DD-PBE0 on HSE06 geometries predicts that C on O's site next to Y on Hf's site in HfO2 in Pca21 (charge 0, spin 1/2, on the O site with 4 Hf at a mean 2.18 Å, about C1 symmetry, nucleus: Y with 7 O at 2.16 to 3.00 Å and 1 C at 2.59 Å, part of the defect, 2.59 Å from the atom with the most spin) (remark: the electron may be partly the host's own) has a spin density integrated over the atom's Voronoi cell of 0.026 electrons.
r2SCAN on HSE06 geometries gives a pair made of a missing Si atom and a vanadium-for-Si substitution in 4H-SiC in P6_3mc, No. 186 (4H polytype, charge -2, spin 1/2, on the hexagonal site of Si and the quasi-cubic site of Si, about C1 symmetry, nucleus: C with 3 Si at 1.79 to 1.81 Å, 3.31 Å from the atom with the most spin) (remark: the ground state is unsure) a spin density integrated over the atom's Voronoi cell of 0.198 electrons.